Simulation summary

10-cation-layer free-standing slab of F-43m zinc blende GaN bounded by (110) faces, indexed on a 4.5 × 4.5 × 4.5 Å cell, 2×2 cell, with 6 H2O taken up on each face per 57 Å² cell by r2SCAN+rVV10 (remark: not checked against measurements) => E − E(bulk P63mc wurtzite + free H₂O) at 0 K -178.1 meV per cation, ΔE of the parent bulk phase versus wurtzite (P63mc) 13.6 meV per cation